{"compound": "GdPdSb", "space_group": "P6₃mc, no. 186", "method": "r²SCAN", "density of states at the Fermi level [per eV per atom]": 0.095}